Simulation summary

formula	symmetry	functional	Drude plasma energy ħΩ_p [eV]	rms electron group velocity at EF [×10⁵ m/s]	interconnect figure of merit ρλ [×10⁻¹⁶ Ω m²]	lowest plasma frequency ωp [eV]	highest plasma frequency ωp in any direction [eV]	product of bulk resistivity and mean free path (ρ0λ) along the optimal axis [×10⁻¹⁶ Ω m²]
Zn7Ga4Al	P-3m1	DFT-r2SCAN	9.93	14.8	7.72	8.97	10.37	7.05
Sc5Rh4Zn	P4/mmm	DFT-r2SCAN	4.00	5.48	18.1	3.79	4.10	16.3